DFT results

Crystal & Symmetry & System & Theory & Remark & Result & measured \\
\hline
wurtzite InN & - & - & AM05 & - & calculated E$_{g}$ 0.00 eV & band gap 0.7 eV (approximate) \\
rhombohedral ordered GeSe$_{0.5}$Te$_{0.5}$ & R3m & - & r2SCAN+rVV10 & doubtful: the gap is so narrow that the bands may be inverted & effective mass of electrons 0.22 m0 & - \\
AlBN2 & Pmn21 & -1.5% biaxial strain in the (001) plane & r2SCAN & without LO-TO splitting & highest Γ-point phonon frequency 1038 cm⁻¹ & - \\
tetragonal Nb$_{3}$HfCN$_{3}$ & I4mm & - & MACE-MPA-0 (machine-learned potential) & - & lowest zone-center optical phonon frequency (negative if imaginary) 82.84 cm⁻¹ & - \\
monoclinic CsTlIn$_{2}$I$_{4}$ & P2/m & - & LAK & doubtful & orientationally averaged effective hole mass (harmonic average) 1.191 m0 & - \\
tetragonal YFeC & P4/nmm & - & PET-OMat-S (machine-learned potential) & - & average volume per atom 14.9 Å³ per atom & - \\
orthorhombic Au$_{2}$TiSe$_{3}$ & Imm2 & - & optB88-vdW & doubtful & effective mass of electrons 2.55 m0 & - \\
orthorhombic ordered W$_{0.8}$Mo$_{0.2}$C & Amm2 & - & LDA & - & calculated E$_{g}$ 0.00 eV & - \\
orthorhombic B$_{4}$AlSb$_{3}$As$_{2}$ & Imm2 & uniaxially strained by +2.25% along [001] & SCAN+rVV10 & - & density of states within about 0.2 eV of the Fermi energy 0.067 states/eV per atom & - \\
orthorhombic BAl$_{3}$N$_{3}$P & Amm2 & - & HSE06 & without LO-TO splitting & highest Γ-point phonon frequency 836 cm⁻¹ & - \\
ZrTi3S8 & R-3m & - & PBEsol & - & formation energy -1.40 eV per atom & - \\
orthorhombic RbBa$_{2}$TaO$_{5}$ & Immm & - & HLE16 & - & mean electronic dielectric constant ε$_{∞}$ 3.626; n$_{∞}$ (orientational average) 1.904 & - \\